Simulation summary

[optB88-vdW//rev-vdW-DF2] reaction Pt(CH3)3(Cp)* + H* → Pt(CH3)3* + CpH* on Si-terminated PtSi(011) (axes b < a < c) precovered with 2.5 H per nm², slab area 1.58 × 10⁻¹⁴ cm² per cell (remark: the same calculation in rev-vdW-DF2 missed its lab check on clean surfaces' barriers; the path may rise further; only an estimate, as no saddle converged): activation barrier from reactants adsorbed at infinite separation = 1.29 eV
[HSE06 ΔSCF on r2SCAN+rVV10 geometries] bare GaAs(110), Ga atom (bonded to 3 C, and to As of the surface) of intact adsorbed GaMe3, coverage 0.74 per nm² (remark: its lab check passed, but had no case like this; at best metastable, as a reacted form is lower): Ga 2p3/2 binding energy shift relative to the substrate peak = -0.85 eV
[HSE06] wurtzite aluminium nitride (space group P6_3mc, No. 186), Ge-Li pair (Ge_Al–Li_Al), minimum-energy configuration at every charge state (remark: the spin is unsure; its two charges lie on unlike sites or axes; not checked against measurements): (+1/0) thermodynamic transition level above the valence band edge = 0.64 eV, shift per unit pressure of the (+1/0) defect level measured from the valence band edge, E_T − E_V = -8 meV/GPa, shift per unit pressure of the (+1/0) trap depth measured from the conduction band edge, E_C − E_T = 51 meV/GPa
[LAK on r2SCAN geometries] wz-CdSe (P6_3mc) with 2.78% Al substitution on the Cd sublattice, 4.9×10²⁰ cm⁻³, neutral dopant repeated periodically, cell clamped at the dopant-free r2SCAN+rVV10 lattice, SO coupling ignored (remark: not checked against measurements): E_V(doped) − E_V(undoped) with the host cores aligned = -0.037 eV, spectral weight retained by the valence band edge = 92 %, aluminum character of the valence band edge = 0.1 %, CBM shift upon doping, with host-core alignment = -0.061 eV, Bloch character retained by the conduction band edge = 99 %, fraction of the conduction band edge state on aluminum = 1.5 %
[r2SCAN] WC (space group P-6m2), Ti on W's site: partial charge on titanium from Bader analysis = 1.65 e, local magnetic moment on Ti = 0 μB, V_rel = 0.0 Å^3, shortest Ti-C interatomic distance = 2.23 Å, shortest Ti-W interatomic distance = 2.82 Å
[harmonic transition-state theory on RPBE//rev-vdW-DF2] the reaction Rh(CH2CHCH2)(CO)2* → Rh(CO)2* + CH2CHCH2* on Rh(111) (remark: a ligand is bound by another atom than usual; DFT didn't follow the whole path): base-10 logarithm of the per-site reverse rate constant in s⁻¹ at 300 °C and unit coverages = 7.0
[r2SCAN] tetragonal Ti2CN (space group I4_1/amd, No. 141), vacancy-mediated Sn diffusion, ordered alloy, substitutional on the Ti site, paired with a Ti vacancy: Bader charge on Sn at the saddle point = 1.97 e, transition-state tin magnetic moment = 0 μB, relaxation volume ΔV_rel at the transition state = 10.6 Å^3, minimum Sn-N distance at the transition state = 2.13 Å, minimum Sn-C distance at the transition state = 2.18 Å
[r2SCAN+rVV10] pristine Ir(111) slab, band of the bend of CH bonded to two C and Co (the 5th highest in wavenumber of 6 such; 2 modes per cell) at the reacting site after the step CoCp(CO)2 → Co(C5H5)(CO)* + CO*, computational cell 1.0 nm² in area (remark: such values missed their lab check in r2SCAN+rVV10; the product may have lower forms): lower end of the band's harmonic frequency range = 931 cm^-1, max. harmonic freq. in the band = 953 cm^-1
[r2SCAN] cubic InP (indium(III) phosphide) (space group F-43m, No. 216), H interstitial at the P-core 30° Shockley partial dislocation, Burgers vector 1/6⟨112⟩, line along ⟨110⟩, glide plane (111), core structure: glide set, with its core atoms paired along the line, one defect per 16.7 Å of line: nearest-neighbor distance of H in bulk, q = +1 = 1.42 Å, q_Löwdin(H), bulk, defect charge +1 = -0.02 e
[r2SCAN] InGaZnO4 (amorphous, quench rate = 3 K/ps), O atom (bonded to 1 In, 1 Ga and 1 Zn; 3.53 Å from the defect) at interstitial H (charge -1; as a hydroxyl; nearest metals Ga at 2.4 Å, Zn at 2.4 Å, In at 2.5 Å, In at 2.8 Å and Ga at 3.3 Å) (remark: such values missed their lab check; a learned potential made the glass; it may ionize in a larger cell; metals trap two of the electrons, and in HSE06 such forms are almost never as stable as charge +1; includes a lasting rearrangement of the glass): electric quadrupole coupling constant C_Q of the O-17 nucleus = 3.57 MHz, EFG asymmetry parameter η = 0.54
[LAK on r2SCAN geometries] amorphous In-Zn oxide (In:Zn = 1:3), O atom (bonded to 4 Zn; 3.47 Å from the defect) at interstitial H (charge -1; as H on metal; nearest metals Zn at 1.6 Å, Zn at 1.7 Å, Zn at 2.8 Å, Zn at 3.1 Å and Zn at 3.2 Å) (remark: such values missed their lab check; a learned potential made the glass; usually not the lowest form at this charge; includes a lasting rearrangement of the glass): electric quadrupole coupling constant C_Q of the O-17 nucleus = -2.14 MHz
[r2SCAN on r2SCAN+rVV10 geometries] hydrogenated a-SiCN containing 21 atom % H (Si46N32C26H28 supercell), reaction Si-H + HBr → Si-Br + H2 of one molecule with one Si-H bond, d(Si–H) = 1.49 Å at one site picked for a low product energy, attacked Si coordination 1 H + 2 N + 1 C, leaving H coordination 1 Si (remark: barely checked against measurements; the glass is a bond-switching model; this glass's gap and easiest reactions may be those of defects; probably about 0.2 eV too low, to judge by coupled cluster on molecules): transition state energy E_TS (referenced to the free gas and pristine glass) = 1.43 eV, activation energy relative to the molecule's lowest-energy state next to the bond = 1.17 eV